With DFT (r2SCAN), we obtain for an O atom (bonded to 2 In and 1 Zn at 1.88 to 2.09 Å) in InGaZnO4 in the amorphous state (quenched sample no. 2, free of defects) (remark: such values missed their lab check; a learned potential made the glass) an electric quadrupole coupling constant C_Q of the O-17 nucleus of 5.32 MHz and an asymmetry parameter η of the electric field gradient tensor of 0.37.